r2SCAN predicts that a neutral Rh-on-Pd antisite (next to 10 Pd and 2 Rh) in tetragonal intermetallic RhPd8 (I4/mmm) (27-atom cell, Rh-rich) has a formation energy of 0.30 eV.